First-principles data

When SrMg₃Hg₂ (P6/mmm) is calculated with r2SCAN, for the best-conducting or the mean polarisation, the lowest plasmon resonance energy (max-conductivity or avg. polarization) is 9.47 eV.
When ScRuNOF6 (Aea2) (element: O, hole: whole) is calculated with r2SCAN, with a whole hole, the first inflection point of the O K-edge with a full core hole is 533.3 eV, the photon energy of the first O K-edge NEXAFS peak (FCH) is 533.7 eV, the X-ray absorption cross section at the first maximum of the oxygen K edge in the full-core-hole approximation is 4.107 Mb and the position of the oxygen K-edge absorption maximum in the full core-hole (FCH) approximation is 533.7 eV.
We ran Boltzmann equation in r2SCAN+rVV10 on InAl3Sb4 (P-43m) and found that its relative coherence contribution to the lattice thermal conductivity at 300 K (BTE, r2SCAN) is 0.64 %, its max-to-min anisotropy ratio of the phonon thermal conductivity at 300 K from r²SCAN BTE calculations is 1.00, its smallest eigenvalue of the κL tensor at 300 K (r2SCAN-BTE) is 20.96 W/(m K), its mean ratio of phonon line width to phonon frequency at 300 K (DFT-BTE, r2SCAN) is 0.35 % and its direction-averaged lattice contribution to the thermal conductivity at 300 K from Boltzmann transport theory at the r2SCAN level is 20.96 W/(m K).
When the (010) facet of Ba₃CaMg₅Bi₆ (Cm) is calculated with r2SCAN, the surface energy is 0.54 J/m².
We ran PBEsol on TaAlB4 (P6/mmm) and found that its volumetric mass density is 7.92 g/cm³, its E_compound − E_competing phases is 31 meV per atom and its D(EF) is 0.13 per eV per atom.
We ran AMSET without the carriers' screening of phonons (r2SCAN's bands fitted to HSE06's, with spin-orbit coupling) on BaGe₂As₂ (P4₂mc) (temperature: 900, bands: hse06, carriers: holes, doping: 19) and found that its AMSET-predicted Seebeck coefficient α at nh = 10¹⁹ cm⁻³ and T = 900 K is 284 μV/K, its (S²σ)_max for hole doping (AMSET, T = 900 K) is 6.3 μW/(cm K²), its AMSET best-axis power factor S²σ at optimal hole doping at 900 K is 6.6 μW/(cm K²), its ratio of the maximum p-type power factor along the best axis to the worst-axis power factor at the same carrier concentration (AMSET, 900 K) is 1.2 and its peak p-type ZT at 900 K with an assumed lattice thermal conductivity is 0.43.
We ran r2SCAN on RaHg (Cmcm) and found that its volumetric mass density is 8.57 g/cm³, its E_compound − E_competing phases is 23 meV per atom, its cohesive energy per atom is 1.45 eV/atom and its D(EF) is 0.72 per eV per atom.
When V3O4 (I-43m) is calculated with r2SCAN, the magnetic moment per atom is 0.00 μB/atom.
When SrN2 (I4/mmm) is calculated with r2SCAN+rVV10, the maximum local magnetic moment is 0.26 μB, the saturation magnetization is 0.00 T, the magnitude of the spin polarization at the Fermi level is 0.00 % and the energy of the lowest non-ferromagnetic order relative to the ferromagnetic state is -59.6 meV per magnetic atom.
When the (110) facet of marcasite-type OsAs₂ is calculated with r2SCAN, the surface energy is 1.67 J/m².
We ran PBEsol on Sc4Ru3Sn (Im-3m) and found that its ΔHf is -0.51 eV/atom.
When SbAsTe2Se (R3m) is calculated with r2SCAN+rVV10, the rigidity modulus is 21 GPa and the tensile modulus is 52 GPa.
When the (311) facet of PtBe₂Al (Fm3̄m) is calculated with r2SCAN, the work function is 4.49 eV.
We ran HSE06 with spin-orbit coupling where it matters, averaged at 300 K, over all directions on Tl₃VO₄ (I4̄3m) and found that its average effective mass of holes with the HSE06 hybrid functional is 1.88 mₑ.
We ran HSE06 with spin-orbit coupling on PbGeTe₂ (Pm) and found that its HSE06+SOC band gap indirectness (E_dir − Eg) is 0.30 eV, its valley splitting at the valence band maximum (HSE06) is 0.000 meV and its Rashba contribution to the spin texture at the conduction band edge (HSE06) is 41 %.
We ran r2SCAN+rVV10 on Be4TeSe3 (P-43m) and found that its bulk modulus is 75 GPa.
We ran HSE06 on CaHf2O5 (P212121) (no spin) and found that its ΔHf is -3.43 eV/atom.
We ran HSE06+D3 on Te₄O₉ (R3̄) and found that its calculated band-gap energy is 3.72 eV.
When Ba₂LaGaSe₅ (Ima2) is calculated with SCAN, the average volume per atom is 29.1 Å³/atom.
When Zr₃C₂Cl₂ (R3̄m) is calculated with r2SCAN, the ΔHf is -1.54 eV/atom.
When Cu₂Si (P6₃/mmc) is calculated with r2SCAN, the volumetric mass density is 7.00 g/cm³, the E_compound − E_competing phases is 190 meV per atom, the cohesive energy per atom is 4.03 eV/atom and the D(EF) is 0.27 per eV per atom.
When La₂Cu₂O₅ (Pbam) is calculated with r2SCAN+U, the maximum local magnetic moment is 0.59 μB, the saturation magnetization is 0.00 T and the energy of the lowest non-ferromagnetic order relative to the ferromagnetic state is -161 meV per magnetic atom.
We ran r2SCAN+rVV10 on Na₃Sc₄NbO₆N₂ (R3̄m) and found that its magnetic moment per atom is 0.00 μB/atom.
When NaVMoO₆ (P1) is calculated with r2SCAN+rVV10, the volumetric mass density is 4.13 g/cm³, the E_compound − E_competing phases is 58 meV per atom and the cohesive energy per atom is 5.53 eV/atom.